Q: What does hybrid DFT (HSE06) give for CaLu2Ag2S5 [Cm]?
A: The calculated VBM–CBM gap is 2.7 eV.

Q: What does rev-vdW-DF2 give for tetragonal LaOI (lanthanum oxide iodide) [P4/nmm, No. 129]?
A: The magnetic moment is 0.0 μB/atom.

Q: What does DFT (r2SCAN) give for C15 LaMg2 [Fd-3m]?
A: The magnetic moment is 0.0 μB/atom.

Q: What does hybrid DFT (HSE06) give for Lu2O2(SO3) [P-1]?
A: The calculated VBM–CBM gap is 6.3 eV.

Task: estimate the DFT (r2SCAN) result for SrBiO2Cl [Cmmm].
Answer: volume 20 Å3/atom

Q: What does r2SCAN+rVV10 give for monoclinic Pb$_5$Hg$_7$Rh$_4$Ni$_2$ [Cm, No. 8]?
A: The volume is 20 Å3/atom.

Q: What does r2SCAN+rVV10 give for monoclinic CeRb$_2$Br$_6$ [C2/c, No. 15] (no spin)?
A: The crystal density is 4.50 g cm⁻³ and the cohesive energy E$_c$ is 3.57 eV/atom.

Q: What does DFT (PBE) give for orthorhombic Cu$_3$Ti [Pmmn, No. 59]?
A: The enthalpy of formation is -0.1 eV/atom.